Computed values

HISS run on F on O's site in amorphous Ga-Zn oxide (Ga:Zn = 5:1), at an O site originally bonded to Ga at 1.80 Å, Ga at 1.83 Å, Zn at 2.03 Å, Fermi level at the conduction band minimum, against ½F2 and ½O2 (remark: a learned potential made the glass; not checked against measurements; one site in one model; the ion has left its site, so it's more like an interstitial near a neutral vacancy) finished: ΔEf (charge -1) = -0.26 eV
ωB97M-V without VV10//ωB97X-D3(BJ) run on gaseous Co2(CO)8, name: dicobalt octacarbonyl finished: dipole moment = 0.01 D
r2SCAN+rVV10 run on Cd-substituted m-phase HfO2 (P21/c) with a Cd cation fraction of 3.12% and a compensating O-vacancy fraction of 1.56%, stress-free, one quasi-random Hf31CdO63 cell (remark: not checked against measurements) finished: pseudocubic lattice parameter, shortest axis = 5.100 Å, intermediate pseudocubic lattice constant = 5.184 Å, max(apc, bpc, cpc) = 5.274 Å
TASK on r2SCAN geometries run on 3C-SiC (F-43m) with Bi on 3.12% of the C sites (1.5×10²¹ cm⁻³), periodic array of neutral dopants, at the undoped r2SCAN lattice, no spin-orbit coupling (remark: the same calculation in HSE06 missed its lab check) finished: calculated shift in band-gap energy when the undoped host is given as many electrons, balanced by a uniform positive background charge = -0.045 eV, electron optical mass in the jellium-doped pure host at equal carrier density = 0.346 m_e, bare free-carrier plasmon energy of the impurity-free host with the same number of added electrons in jellium = 2.45 eV
PBEsol run on Si substituting for Mo at the Σ9 (114)[1-10] symmetric tilt grain boundary in bcc Mo, one Si atom per 0.21 nm² of boundary, pulled along its normal at 0 K with the lateral lattice held, 36-site bicrystal 4.5 Å across at its narrowest with boundaries 14 Å apart, strain counted from the clean bicrystal's length, tension positive (remark: not fully relaxed) finished: normal stress at 12.75% elongation = 15.8 GPa, normal stress at 13.5% elongation = 14.5 GPa, normal stress at 15% elongation = 17.6 GPa
rev-vdW-DF2 run on H* on Ru(0001) with 7.9 pre-adsorbed CO* per nm², 1.02 nm² cell (remark: this method missed its lab check on clean surfaces) finished: energy of formation from H2(g) = -0.51 eV, ΔE_ads relative to the clean surface (positive = weaker adsorption) = 0.10 eV
ωB97M-V/C-PCM//B3LYP-D4 run on aqueous cleavage of the Ge-Ge bond of GeH3-GeH3 (a cluster model of germanium) by HF2⁻, 3 further explicit waters, etchant at 1 mol/L, direct path with no adduct (remark: this method missed its lab check; no saddle was found, so a constrained structure stands in for it) finished: Gibbs energy at 25 °C of transition state 1 (Ge–F formation with Ge–Ge scission) with respect to the infinitely separated reactants = 146.7 kJ/mol
LC-ωPBE-D3(BJ)/SMD//B3LYP-D4 run on the aqueous oxidation of the Si-H bond of Si(NH2)3-H (a cluster model of hydrogen-rich nitride or polysilazane) by H2O2, 3 further explicit waters, etchant at 1 mol/L, multistep oxidation (remark: this method missed its lab check; in ωB97M-V/SMD it lies below a neighboring minimum, so is no barrier from that side) finished: free energy of TS4 (2 hydrogen transfers) relative to the isolated reactants at 25 °C = 38.1 kJ/mol
PBEsol + Landauer transport run on hcp Ru(0001) / 3 atomic planes of N-terminated rock-salt TiN(111) / fcc Rh(111) junction, listed from the bottom up, matched at 9:7:9 surface cells, strained by up to 1.4%, each crystal's close-packed rows turned from the last one's by 19° then 19° (remark: the same calculation in r2SCAN missed its lab check on sharp joins of pure metals; an idealized interface) finished: specific resistance = 2.59 fΩ m², average probability that an electron coming from the lower Ru is reflected = 81.2 %, 1 − T̄ for electrons incident from the upper Rh (T̄ = mean transmission probability) = 85.3 %, ballistic Landauer conductance per unit area = 0.3217 ×10¹⁵ S/m²
transition-state theory on rev-vdW-DF2//r2SCAN+rVV10 (no better than guessing on published processes) run on pristine W(110) compared with an amorphous Si3N4 surface carrying 4.3 NH2 and 4.3 NH groups per nm², initial uptake of MoCl5 after the inhibitor butyl(dimethylamino)dimethylsilane (100 Pa; a full layer wherever it stays), precursor at 10 Pa (remark: this method missed its lab check on sticking probabilities; first steps on ideal surfaces, not a film's selectivity; one patch of a glass that a learned potential made; the slab has a lower form; this approach missed its lab check on selectivity; uptake on Si3N4 may be too high; uptake on W(110) is rough) finished: log10 of the uptake rate ratio of W(110) to Si3N4 at 250 °C = 0.0, log10 of the uptake rate ratio of W(110) to Si3N4 at 400 °C = 0.5
r2SCAN run on C [Fd-3m], B on C's site at the Frank partial of interstitial type, Burgers vector 1/3⟨111⟩, line along ⟨110⟩, fault plane (111), core structure: 5/7 ring, with every atom fourfold, one defect per 10.1 Å of line finished: B nearest-neighbour distance at the dislocation core (q = -1) = 1.58 Å, Löwdin charge on B at the dislocation core in charge state -1 = 0.00 e, lowest-energy site to core center distance (q = -1) = 2.2 Å, excess Voronoi volume of its most stable site in the clean dislocation core, for charge state -1 = 18.4 %
HSE06 on r2SCAN geometries run on amorphous In2O3 (a-In2O3), O atom (bonded to 4 In; 3.14 Å from the defect) at interstitial H (charge +1; as a hydroxyl; nearest metals In at 2.5 Å, In at 2.5 Å, In at 2.6 Å, In at 2.7 Å and In at 2.8 Å) (remark: such values missed their lab check; a learned potential made the glass) finished: ¹⁷O QCC (C_Q) = 1.93 MHz
r2SCAN run on Bi-substituted 4H-SiC (P63mc, 6.25% of Si atoms replaced, dopant density 3.0×10²¹ cm⁻³), periodic array of neutral dopants, site beside 4 C (quasi-cubic), at the undoped r2SCAN lattice, site symmetry 3m (remark: not checked against measurements; another form is close in energy, and other methods may prefer it) finished: mean NN distance dNN of Bi = 2.133 Å, shortest Bi nearest-neighbor distance = 2.125 Å, longest first-neighbour distance around the bismuth atom = 2.159 Å, Bi offset from the regular lattice position = 0.05 Å, average nearest-neighbor distance of the replaced atom in the undoped crystal = 1.885 Å, average relative lattice constant change expected on relaxing the supercell = 1.501 %
DD-RSH-CAM run on anatase titania, Rh_Ti finished: minimum Rh–O interatomic distance in charge state -1 = 2.01 Å, Rh dopant offset from the lattice site at q = -1 = 0.00 Å
PBEsol ΔSCF on r2SCAN+rVV10 geometries run on bare RuAl(110), surface Ru atom (bonded to 6 Al and 4 Ru, and to P of the adsorbate; 0.1 Å above the adsorbate-free surface's top heavy atom) beside intact adsorbed PH3, coverage 1.00 per nm² (remark: its lab check passed, but had no case like this; at best metastable, as a reacted form is lower) finished: Ru 3d5/2 relative binding energy (substrate line set to zero) = 0.24 eV
r2SCAN+rVV10 run on amorphous SiO2 with 4.1 OH per nm², HfCl4 adsorbed, 1.45 nm² cell (remark: not checked against measurements; one patch of a glass that a learned potential made; the slab has a lower form) finished: E_ads of the molecule (negative = bound) = -1.32 eV